Simulation summary

Au2InPd7Sn2 (Cm) | DFT (LDA) | average DOS within approximately ±0.4 eV of the Fermi level: 0.449 states/eV per atom
Sb4S3 (R-3m), under biaxial strain of -0.5% in the (0001) plane | DFT (LDA) | average DOS within approximately ±0.4 eV of the Fermi level: 0.113 states/eV per atom
Pu3Ga (P4mm) | PBEsol+SOC | average DOS within approximately ±0.4 eV of the Fermi level: 2.375 states/eV per atom | max. atomic spin moment ms: 3.253 μ_B | largest absolute orbital contribution to an atom's magnetic moment: 1.476 μ_B
Mo2ZnO4 (Fd-3m), uniaxial strain ∥ [110]: -0.75% | DFT-PBEsol | average DOS within approximately ±0.4 eV of the Fermi level: 0.490 states/eV per atom | E_strained − E_unstrained: 0.218 meV per atom | uniaxial stress σ (positive in tension): -0.772 GPa
NbMoC2 (P-6m2) | OFR2 | average DOS within approximately ±0.4 eV of the Fermi level: 0.529 states/eV per atom
AlTeS (P21/c), +4.5% shear strain between [010] and [001] | DFT-r2SCAN | average DOS within approximately ±0.4 eV of the Fermi level: 0.196 states/eV per atom | E_strained − E_unstrained: 12.73 meV per atom | shear stress: 3.788 GPa
Ta3AgAu2Zn6 (Cmmm) | DFT-PBEsol | average DOS within approximately ±0.4 eV of the Fermi level: 0.372 states/eV per atom | shear modulus (VRH average): 55.99 GPa | VRH-averaged elastic modulus E: 149.8 GPa | ν_VRH: 0.338 | longitudinal sound velocity vl (polycrystalline): 4.202 km s⁻¹ | S-wave velocity of the polycrystalline material: 2.081 km s⁻¹
Ni2MnSb (Pm-3m), -3.6% biaxial strain parallel to (001), zero out-of-plane strain | DFT-PBEsol | average DOS within approximately ±0.4 eV of the Fermi level: 0.571 states/eV per atom | spin polarization P close to the Fermi level: 0.62 % | max. atomic spin moment ms: 3.384 μ_B | E_strained − E_unstrained: 38.21 meV per atom | direction-averaged in-plane stress σip (positive for tension): -13.39 GPa
Mo4Rh8Co3Ir (Cm) | DFT-r2SCAN | average DOS within approximately ±0.4 eV of the Fermi level: 0.657 states/eV per atom | spin polarization P close to the Fermi level: 4.99 % | max. atomic spin moment ms: 1.704 μ_B
FeIr2Zn (R-3m), spins up-up-down-down | DFT-r2SCAN (remark: doubtful) | average DOS within approximately ±0.4 eV of the Fermi level: 0.610 states/eV per atom | energy relative to the FM-initialized state: 84.48 meV per Fe atom
FeCo2Ni9 (P4/mmm), at 4 GPa | DFT-r2SCAN | average DOS within approximately ±0.4 eV of the Fermi level: 0.947 states/eV per atom | spin polarization P close to the Fermi level: -71.03 % | max. atomic spin moment ms: 3.169 μ_B | orbital magnetic moment of the most magnetic element: 0.052 μ_B
C8H8O2Te2 (P-1), at 6 GPa | optB88-vdW | average DOS within approximately ±0.4 eV of the Fermi level: 0.084 states/eV per atom
Sc3Ni2Cu (P-3m1), under biaxial strain of -0.8% in the (0001) plane | DFT-HSE06 | average DOS within approximately ±0.4 eV of the Fermi level: 0.531 states/eV per atom | E_strained − E_unstrained: 1.215 meV per atom | direction-averaged in-plane stress σip (positive for tension): -1.435 GPa
Ta2Ir5RuGe4 (I4/mmm), +0.8% biaxial strain in the (001) plane | mBEEF | average DOS within approximately ±0.4 eV of the Fermi level: 0.466 states/eV per atom
Ba2Cu2BiAs (P-6m2), at 1.5 GPa | DFT-r2SCAN | average DOS within approximately ±0.4 eV of the Fermi level: 0.170 states/eV per atom
ScCo2Sn (P4/mmm), P4/mmm configuration, 33% heteroatomic pairs | DFT-PBEsol | average DOS within approximately ±0.4 eV of the Fermi level: 0.650 states/eV per atom | spin polarization P close to the Fermi level: 2.16 % | MCA energy (positive for easy-axis anisotropy): -0.011 meV per atom | magnetocrystalline anisotropy energy density (positive for an easy axis): -0.115 MJ/m³ | orbital magnetic moment of the most magnetic element: 0.028 μ_B | ΔE relative to the Fm-3m configuration: 194.6 meV per atom